Simulation summary

| Formula | Case | Theory | Remark | O K-edge absorption onset at a cross section of 0.25 Mb [eV] | E_centroid (O K-edge XAS, 528–548 eV) [eV] | Position of the 1st of 2 absorption peaks at the O K edge [eV] | Energy of the 2nd of 2 peaks in the O K-edge XANES [eV] |
|---|---|---|---|---|---|---|---|
| melt-quenched amorphous InGaZnO₄ (quench rate 3 K/ps) | O atom (neighbours Ga at 1.89 Å (which has 5 O), In at 2.17 Å (6 O), In at 2.24 Å (6 O), In at 2.36 Å (6 O)), defect-free, melt-quenched sample 4, broadened by 1 eV, energy scale aligned to the experimental peak of ZnO | r2SCAN with half a core hole | such values missed their lab check; a learned potential made the glass | 531.90 | 538.55 | 533.5 | 538.8 |